Calculated properties

Task: estimate the LDA result for NbMnAs (space group P-62m) (remark: not the ground state; doubtful: it relaxed to a cell whose proportions differ from the given one's by over 8%).
Answer: elastic constant C13 205.6 GPa, elastic constant C33 324.5 GPa, elastic constant C44 107.5 GPa, max. atomic spin moment ms 0.417 μB, E_MAE (easy axis > 0) -0.009 meV atom⁻¹ and Ku -0.110 MJ/m³